Simulation summary

## the reaction AlCl* + H* → Al* + HCl* on Ir(111)
rev-vdW-DF2 results
remark: this method puts whole depositions too far uphill
ΔE of reaction with adsorbates at infinite separation: 2.15 eV

## the reaction Ta(CO)2* → Ta(CO)* + CO* on Al-terminated Al3Ta(110)
rev-vdW-DF2 results
remark: this method puts whole depositions too far uphill
ΔE of reaction with adsorbates at infinite separation: 0.92 eV

## the reaction Ti(N(CH3)2)2Cl* → Ti(N(CH3)2)Cl* + N(CH3)2* on Al-terminated Al3Ti(110)
optB88-vdW//rev-vdW-DF2 results
remark: this method puts whole depositions too far uphill; the program warned about an electronic state
ΔE of reaction with adsorbates at infinite separation: 0.12 eV

## clean (0001) surface of ruthenium, reaction C6H13S* → C6H12 + SH* at a full inhibitor layer of hexanethiol (bound by HexSH → C6H13S* + ½ H2; 5.7 per nm²), supercell area of 1.57 nm²
r²SCAN+rVV10 results
remark: this method missed its lab check on layers' densities and losses
energy change of reaction, with the products still adsorbed: 1.37 eV

## otherwise H-passivated Si(001)-2×1 surface with rebonded SB steps, reaction SiH2Cl* + H* → SiH2* + HCl(g) (elimination from an adsorbed fragment; the group's Cl leaves with the other site's H, and its Si atom bonds to that site) at two neighbouring rebonded atoms at a step's foot (Si-SiH2Cl and Si-H), surface supercell of 4.73 nm²
RPBE//r²SCAN+rVV10 results
remark: not checked against measurements
energy of reaction to the separated products: 1.64 eV
reaction energy to the adsorbed products, before desorption: 1.76 eV
energy required to desorb the gaseous product: -0.12 eV

## the reaction CH3CCH2* + O* → CH3CCH* + OH* on Mo(110)
r²SCAN+rVV10//rev-vdW-DF2 results
remark: not checked against measurements
ΔE of reaction with adsorbates at infinite separation: -0.12 eV

## F loss from adsorbed Mo(NH<sub>2</sub>)F<sub>6</sub> to give Mo(NH<sub>2</sub>)F<sub>5</sub>* and F* on β-Mo<sub>2</sub>N(001) with Mo/N termination
RPBE//rev-vdW-DF2 results
remark: this method puts whole depositions too far uphill
ΔE of reaction with adsorbates at infinite separation: -0.93 eV

## AlF* → Al* + F* on Rh(111)
RPBE//rev-vdW-DF2 results
remark: this method puts whole depositions too far uphill
ΔE of reaction with adsorbates at infinite separation: 2.42 eV

## dissociation of adsorbed HCO into adsorbed CO and an adsorbed H atom on Si-terminated MnP-type RhSi(011) (axes b < a < c)
rev-vdW-DF2 results
remark: not checked against measurements
ΔE of reaction with adsorbates at infinite separation: -0.22 eV

## amorphous Al<sub>2</sub>O<sub>3</sub> surface with an OH density of 7.2 nm⁻², reaction O-H* + Ta(NMe2)5 → O-Ta(NMe2)4* + HNMe2 (Ta(NMe2)5 = pentakis(dimethylamido)tantalum), supercell area of 1.11 nm²
ωB97M-V//r²SCAN+rVV10 results
remark: not checked against measurements; one patch of a glass that a learned potential made; other bonds change too; the slab has a lower form
ΔE<sub>r</sub> for forming the adsorbed products from the non-interacting reactants: -2.45 eV
reaction energy including product desorption, relative to the separated reactants: -1.48 eV
energy of desorption of the volatile product: 0.97 eV

## the reaction CCCCC* → CCCC* + C* on Si-terminated CoSi2(111)
rev-vdW-DF2 results
remark: not checked against measurements; the surface itself rearranges
ΔE of reaction with adsorbates at infinite separation: 1.01 eV

## clean (111) surface of copper, reaction MoCl5 → MoCl4* + Cl* at a full inhibitor layer of 3-hexyne (bound by hexyne → C6H9* + ½ H2; 2.7 per nm²), less one molecule per cell,, supercell area of 1.48 nm²
r²SCAN+rVV10 results
remark: not checked against measurements; the inhibitors move aside, over an unknown barrier
ΔE<sub>r</sub> for forming the adsorbed products from the non-interacting reactants: -3.59 eV